Computed values

LaPt2Sn2 in P4/nmm / DFT (r2SCAN) / ΔHf: -0.98 eV atom⁻¹
LaGdAl2O6 in R32 / DFT (r2SCAN) / ΔHf: -3.58 eV atom⁻¹
ZrAsP in P4/nmm / DFT (LDA) / ΔHf: -1.02 eV atom⁻¹
BaAsS3 in C2/m / r2SCAN+rVV10 / ΔHf: -1.11 eV atom⁻¹
KBeAs in P4/nmm / r2SCAN+rVV10 / ΔHf: -0.48 eV atom⁻¹
NaLiIBr in P3m1 / hybrid DFT (HSE06) / ΔHf: -1.52 eV atom⁻¹
Pd2GaAl in R-3 / DFT (r2SCAN) / ΔHf: -0.78 eV atom⁻¹
LaNiZn4 in P-6m2 / DFT (r2SCAN) / ΔHf: -0.35 eV atom⁻¹
Cs2RbBiF6 in P21/c / DFT (r2SCAN) / ΔHf: -2.84 eV atom⁻¹
cadmium difluoride in P-3m1 / r2SCAN+rVV10 / ΔHf: -2.39 eV atom⁻¹; vs experimental value: CdF2 (C1 (fluorite), Fm-3m): formation enthalpy -700.4 kJ/mol (298.15 K)
Rh3TlB2 in R3m / r2SCAN+rVV10 / ΔHf: -0.29 eV atom⁻¹
YSc(PO4)2 in I-4m2 / DFT (r2SCAN) / ΔHf: -3.21 eV atom⁻¹
CuAcO2 in Pnma / r2SCAN+rVV10 / ΔHf: -2.48 eV atom⁻¹
La2ThC2 in P-3m1 / r2SCAN+rVV10 / ΔHf: -0.32 eV atom⁻¹
α-anhydrous magnesium chloride in R-3m / DFT (r2SCAN) / ΔHf: -2.16 eV atom⁻¹; vs experimental value: formation enthalpy -641.3 kJ/mol, or -2.216 eV/atom (hexagonal, 298 K)
HoRhSi3 in I4mm / DFT (r2SCAN) / ΔHf: -0.79 eV atom⁻¹